Calculated properties

Compound & Symmetry & Functional & Computed smallest direct gap [eV] \\
\hline
I2Br & C2 & HSE12s+SOC & 2.178 \\